DFT results

TiN (space group No. 194), point defect V(Ti)⁰, 36-atom cell, N-rich by SCAN (remark: doubtful: it includes the strain energy of another functional's geometry) → energy of formation 0.5 eV
Ge₂Si₅C (space group No. 25), point defect V(Si)⁰ (site 3 of 3), 32-atom cell, from the pure elements by DFT (PBE) (remark: doubtful: it includes the strain energy of another functional's geometry) → energy of formation 2.2 eV
rhombohedral GaLaO₃, point defect V(La)⁰, 30-atom cell, from the pure elements by DFT (PBEsol) → energy of formation 12.8 eV
PbSi₄Ge₅ (space group No. 8), point defect Pb(Si)⁰ (site 4 of 4), 30-atom cell, from the pure elements by PET-OMat-S (machine-learned potential) → energy of formation 0.8 eV
Al2BAs3 (space group P3m1), neutral As-on-Al antisite (site 1 of 2), 24-atom cell, from the pure elements by MACE-MPA-0 (machine-learned potential) → energy of formation 1.7 eV
W₃NbSe₈ (space group No. 187), point defect W(Se)⁰ (site 2 of 4), 36-atom cell, from the pure elements by optB88-vdW (remark: doubtful: it includes the strain energy of another functional's geometry) → energy of formation 5.3 eV
CaAg2P2 (space group I4/mmm), neutral Ag vacancy, 25-atom cell, from the pure elements by PET-MAD-S 1.6 (machine-learned potential) → energy of formation -0.2 eV
Ge₅Si (space group No. 44), point defect Siᵢ⁰, under -0.75% of biaxial strain in the (001) plane, 54-atom cell, Ge-rich by r2SCAN meta-GGA (remark: doubtful: it includes the strain energy of another functional's geometry) → energy of formation 4.5 eV
ZnMnS₂ (space group No. 8), point defect V(Zn)⁰, 32-atom cell, from the pure elements by MACE-MPA-0 (machine-learned potential) → energy of formation 2.1 eV
SnSi7 (space group R3), neutral Sn vacancy, 32-atom cell, Si-rich by DFT (PBE) (remark: doubtful: it includes the strain energy of another functional's geometry) → energy of formation 2.8 eV
Sn₂NiPtZr₂ (space group No. 160), point defect Niᵢ⁰, 24-atom cell, from the pure elements by DFT (PBE) (remark: doubtful: it includes the strain energy of another functional's geometry) → energy of formation 0.8 eV
Mo₂TiWS₈ (space group No. 187), point defect Hᵢ⁰, 36-atom cell, from the pure elements by optB88-vdW (remark: doubtful: it includes the strain energy of another functional's geometry) → energy of formation 1.4 eV
HfGe₂Si₃N₈ (space group No. 5), point defect V(Ge)⁰, 28-atom cell, from the pure elements by PET-OMat-S (machine-learned potential) → energy of formation 5.1 eV
δ-Ni₂Al₃, point defect V(Ni)⁰, 30-atom cell, Ni-rich by DFT (PBE) → energy of formation 2.0 eV
TiHfO₄ (space group No. 11), point defect Ti(Hf)⁰, 24-atom cell, from the pure elements by SevenNet-l3i5 (machine-learned potential) → energy of formation 1.3 eV
In3AsSb2 (space group I-4m2), neutral As vacancy, 30-atom cell, from the pure elements by SevenNet-l3i5 (machine-learned potential) → energy of formation 1.9 eV
Ge₃Si₃N₈ (space group No. 166), point defect V(Ge)⁰ (4-fold site), 28-atom cell, from the pure elements by DFT-LDA → energy of formation 8.7 eV
Ti2GeSi3 (space group C2), neutral Si vacancy (next to 5 Si and 5 Ti), 36-atom cell, from the pure elements by r2SCAN meta-GGA (remark: doubtful: it includes the strain energy of another functional's geometry) → energy of formation 2.3 eV
MoWN₂ (space group No. 25), point defect V(W)⁰, 32-atom cell, from the pure elements by PET-OMAD-S (machine-learned potential) → energy of formation -2.0 eV
Ga₂Mn₃V₃N₂ (space group No. 115), point defect Mn(Ga)⁰ (next to 4 Mn and 8 V), 40-atom cell, from the pure elements by DFT (PBE) → energy of formation 0.7 eV
Li3In (space group I4/mmm), neutral In vacancy, 32-atom cell, Li-rich by DFT (PBE) → energy of formation 0.3 eV
Al₃In₂As₄Sb (space group No. 8), point defect Sbᵢ⁰, 30-atom cell, from the pure elements by DFT-LDA (remark: doubtful: it includes the strain energy of another functional's geometry) → energy of formation 2.6 eV
AlAs (space group No. 119), point defect V(As)⁰, under -1% of biaxial strain in the (001) plane, 32-atom cell, Al-rich by PBE+D4 (remark: doubtful: it includes the strain energy of another functional's geometry) → energy of formation 3.1 eV
GaInPAs (space group No. 156), point defect V(In)⁰, 36-atom cell, from the pure elements by PET-OMat-S (machine-learned potential) → energy of formation 2.4 eV
ZrS₂, point defect V(S)⁰ in a sheet, 36-atom cell, Zr-rich by DFT-LDA → energy of formation 0.5 eV
In2AlN3 (space group P3m1), neutral In vacancy (site 1 of 2), 24-atom cell, from the pure elements by DFT (PBEsol) → energy of formation 6.5 eV
GeSi₃ (space group No. 38), point defect Ge(Si)⁰ (next to 4 Si), under +0.75% of biaxial strain in the (11-20) plane, 32-atom cell, Si-rich by SCAN (remark: doubtful: it includes the strain energy of another functional's geometry) → energy of formation -0.1 eV
CdZn3S3Se (space group Cm), neutral Zn-on-S antisite (site 4 of 6), 32-atom cell, from the pure elements by r2SCAN meta-GGA (remark: doubtful: it includes the strain energy of another functional's geometry) → energy of formation 4.7 eV
Ta6InPb (space group Pm-3), neutral In-on-Pb antisite, 32-atom cell, from the pure elements by DFT (PBEsol) (remark: doubtful: it includes the strain energy of another functional's geometry) → energy of formation -0.5 eV
Al₅As₄Sb (space group No. 119), point defect V(As)⁰ (site 2 of 2), 30-atom cell, from the pure elements by MACE-MPA-0 (machine-learned potential) → energy of formation 3.5 eV
AlSc₃N₄ (space group No. 123), point defect V(Sc)⁰ (site 2 of 2), 32-atom cell, from the pure elements by DFT (PBEsol) → energy of formation 9.2 eV
Al₄CuRh (space group No. 97), point defect V(Cu)⁰, 24-atom cell, from the pure elements by PET-OMat-S (machine-learned potential) → energy of formation 0.9 eV